First-principles data

GGA-PBE gives the CuAl (11-20) surface (R-3m) (slab thickness = 8.3 Å) a nearest-neighbor distance averaged over all atoms of 2.573 Å, a slab thickness d between the centres of the outermost atoms of 7.113 Å and a minimum nearest-neighbour distance of 2.494 Å.

GGA-PBE predicts that the Zr2HfN3 (10-10) surface (P-3m1) (slab thickness = 11.2 Å) has a nearest-neighbor distance averaged over all atoms of 2.181 Å, a slab thickness d between the centres of the outermost atoms of 9.881 Å and a minimum nearest-neighbour distance of 2.029 Å.

r²SCAN gives the γ-AlTi (101) surface (P4/mmm) (slab thickness = 6.9 Å) a nearest-neighbor distance averaged over all atoms of 2.767 Å, a slab thickness d between the centres of the outermost atoms of 4.737 Å and a minimum nearest-neighbour distance of 2.728 Å.

GGA-PBEsol gives the C11b MoSi2 (110) surface (slab thickness = 13.5 Å) a nearest-neighbor distance averaged over all atoms of 2.550 Å, a slab thickness d between the centres of the outermost atoms of 11.26 Å and a minimum nearest-neighbour distance of 2.502 Å.